First-principles data

4H-SiC, Cl–F complex (Cl_C–F_i), 4H polytype, charge -1, spin 1/2, on the hexagonal site of C, about C1 symmetry, nucleus: C with 4 Si at 1.88 to 1.90 Å, 4.4 Å from the atom with the most spin; HSE06; isotropic HFCC for ¹³C 20.1 MHz; dipolar part of the ¹³C hyperfine interaction, (A∥ − A_iso)/2 1.72 MHz; Voronoi spin population of the atom 0.017 electrons; l = 0 projected spin population in the atom's PAW sphere 0.003 electrons; PAW-sphere p spin population of the atom 0.009 electrons
cubic diamond (C), Hf at a substitutional site (Hf_C), charge +1, spin 1/2, about Cs symmetry, nucleus: C with 4 C at 1.51 to 1.55 Å, 2.19 Å from the atom with the most spin, mean of 2 alike; HSE06; isotropic HFCC for ¹³C 7.22 MHz; dipolar part of the ¹³C hyperfine interaction, (A∥ − A_iso)/2 2.32 MHz; Voronoi spin population of the atom 0.014 electrons; l = 0 projected spin population in the atom's PAW sphere 0.001 electrons; PAW-sphere p spin population of the atom 0.009 electrons
h-BN, C–vacancy complex (C_N–V_B), at the measured lattice, charge -1, spin 1/2, about C1 symmetry, nucleus: C with 2 B at 1.56 to 1.69 Å and 1 N at 1.59 Å, part of the defect and with the most spin; HSE06 (remark: a lower, rearranged state exists); isotropic HFCC for ¹³C 74.3 MHz; dipolar part of the ¹³C hyperfine interaction, (A∥ − A_iso)/2 57.8 MHz; Voronoi spin population of the atom 0.617 electrons; l = 0 projected spin population in the atom's PAW sphere 0.022 electrons; PAW-sphere p spin population of the atom 0.313 electrons
corundum (Al2O3), C–La complex (C_O–La_Al), charge +1, spin 1/2, about C1 symmetry, nucleus: C with 1 O at 1.45 Å, 3 Al at 1.94 to 2.26 Å and 1 La at 2.38 Å, part of the defect and with the most spin; HSE06 (remark: this charge is never the stable one); isotropic HFCC for ¹³C 54.3 MHz; dipolar part of the ¹³C hyperfine interaction, (A∥ − A_iso)/2 62.8 MHz; Voronoi spin population of the atom 0.596 electrons; l = 0 projected spin population in the atom's PAW sphere 0.019 electrons; PAW-sphere p spin population of the atom 0.335 electrons
ZrHfO4 (Pc, #7), C–W complex (C_O–W_Hf), polar orthorhombic phase, Hf and Zr in alternate (001) planes, charge -1, spin 1/2, on the O site with 1 Hf and 2 Zr at a mean 2.11 Å, about C1 symmetry, nucleus: C with 1 W at 1.79 Å and 2 Zr at 2.15 to 2.22 Å, part of the defect, 1.79 Å from the atom with the most spin; PBEsol on HSE06 geometries; isotropic HFCC for ¹³C -9.94 MHz; dipolar part of the ¹³C hyperfine interaction, (A∥ − A_iso)/2 3.08 MHz; Voronoi spin population of the atom -0.032 electrons
wurtzite AlN (P63mc, #186), Be–C complex (Be_Al–C_N), charge +1, spin 1/2, about Cs symmetry, nucleus: C with 1 N at 1.53 Å, 1 Be at 1.85 Å and 3 Al at 1.94 to 2.23 Å, part of the defect and with the most spin; PBEsol on HSE06 geometries (remark: this charge is never the stable one); isotropic HFCC for ¹³C 31.6 MHz; dipolar part of the ¹³C hyperfine interaction, (A∥ − A_iso)/2 46.5 MHz; Voronoi spin population of the atom 0.503 electrons
β-Si3N4, C–Hf complex (C_Si–Hf_Si), charge +1, spin 1/2, about C1 symmetry, nucleus: C with 3 N at 1.34 to 1.39 Å, part of the defect, 2.67 Å from the atom with the most spin; DD-PBE0 on HSE06 geometries; isotropic HFCC for ¹³C 0.06 MHz; dipolar part of the ¹³C hyperfine interaction, (A∥ − A_iso)/2 0.77 MHz; Voronoi spin population of the atom 0.000 electrons
zinc-blende GaAs (F-43m, #216), C–vacancy complex (C_As–V_As), charge -1, spin 1/2, about C1 symmetry, nucleus: C with 4 Ga at 1.98 to 2.07 Å, part of the defect, 4.67 Å from the atom with the most spin; PBEsol on HSE06 geometries (remark: this charge is never the stable one); isotropic HFCC for ¹³C 0.34 MHz; dipolar part of the ¹³C hyperfine interaction, (A∥ − A_iso)/2 0.29 MHz; Voronoi spin population of the atom 0.002 electrons
rutile SnO2, substitutional C impurity at the O site (C_O), charge +3, spin 1/2, about C1 symmetry, nucleus: C with 2 O at 1.37 to 1.38 Å and 1 Sn at 2.18 Å, part of the defect and with the most spin; PBEsol on HSE06 geometries (remark: this charge is never the stable one; a lower, rearranged state exists); isotropic HFCC for ¹³C 72.3 MHz; dipolar part of the ¹³C hyperfine interaction, (A∥ − A_iso)/2 41.9 MHz; Voronoi spin population of the atom 0.409 electrons
monoclinic HfO2 (P21/c), C on O's site next to Mg on Hf's site, charge 0, spin 1, on the O site with 3 Hf at a mean 2.08 Å, about C1 symmetry, nucleus: C with 1 O at 1.33 Å, 3 Hf at 2.34 to 2.74 Å and 1 Mg at 2.36 Å, part of the defect and with the most spin; HSE06 (remark: the ground state is unsure); isotropic HFCC for ¹³C 52.0 MHz; dipolar part of the ¹³C hyperfine interaction, (A∥ − A_iso)/2 -31.7 MHz; Voronoi spin population of the atom 1.236 electrons; l = 0 projected spin population in the atom's PAW sphere 0.036 electrons; PAW-sphere p spin population of the atom 0.627 electrons